Calculated properties

When ScHBrI (#186) is calculated with DD-PBE0, the theoretical min. direct gap is 3.701 eV.